DFT results

Compound; Symmetry; Case; Functional; Remark; Result; experimental value
ZrAuGe2; P4/nmm; -; DFT-PBEsol; -; bulk modulus B_0 130 GPa; -
Ba3SnN; P63/mmc; neutral Ba vacancy, 30-atom cell, from the pure elements; DFT-r2SCAN; -; formation enthalpy 2.99 eV; -
triclinic FeRh₂Se₄; P1̄; -; PBEsol+DMFT; -; "maximum PM-phase persistent d-shell moment 1.324 Bohr magnetons; max. d-shell μ_inst 2.019 Bohr magnetons"; -
CoAl6Ge2; P31m; neutral Al vacancy (10-fold site), 27-atom cell, from the pure elements; DFT-PBEsol; doubtful; formation enthalpy 1.31 eV; -
Cd6SSe2Te3; Pmm2; neutral Te-on-Cd antisite (site 1 of 4), 24-atom cell; DFT (LDA); doubtful; "total magnetic moment per cell 0.193 Bohr magnetons; maximum site-projected spin moment 0.082 Bohr magnetons"; -
Cd6ZnSe3Te4; Cm; -; AM05; doubtful: it includes the strain energy of another functional's geometry; ΔE_f -0.48 eV per atom; -
hexagonal Pd₃Cu; P6₃/mmc; (0001) surface, 4.4 Å thick; DFT-r2SCAN; -; workfunction 5.10 eV; -
spinel nickel germanate; -; -; DFT (LDA); -; maximum site-projected spin moment 1.528 Bohr magnetons; ordered moment 2.2 μB (spinel, for Ni, neutron diffraction)
tetragonal SrAg₂GaSi; I4mm; (100) surface, 6.7 Å thick; DFT-HSE06; doubtful: it includes the strain energy of another functional's geometry; specific surface energy 0.94 J/m^2; -
tetragonal CaSnS₂; P4/nmm; substitutional germanium impurity at the tin site, on 1 of 8 sublattice sites; MACE-MPA-0 (machine-learned potential); -; ΔE_sub 0.45 eV; -
triclinic Ca₃Pt₄Zn₇; P1̄; substitutional cadmium impurity at the zinc site (next to 3 Pt and 5 Zn), on 1 of 14 sublattice sites; DFT-PBEsol; -; ΔE_sub 0.27 eV; -
trigonal SrSn₂Se₃; P3̄m1; (101̄0) surface, 7.4 Å thick; DFT-HSE06; -; computed minimum vertical band gap 0.903 eV; -
tetradymite-type Sb2SeTe2; R-3m; Ge substituting for Se, 1 in 7; r2SCAN+D3(BJ); -; "unit-cell edge length a 4.178 Å; c 30.27 Å; average bond length at the dopant site (6 nearest neighbors) 2.889 Å; relative change in volume per atom -1.177 %"; -
rhombohedral Ba₃NiO₄; R3̄c; -; PBEsol+DMFT; -; computed bandgap energy 2.58 eV; -
Heusler ZrAu₂In; Fm3̄m; substitutional copper impurity at the gold site, on 1 of 16 sublattice sites; PET-OMAD-S (machine-learned potential); -; ΔE_sub 0.63 eV; -
La2NSeF; C2/m; (010) surface, 8.1 Å film; DFT-r2SCAN; -; valence band maximum below the vacuum level 4.03 eV; -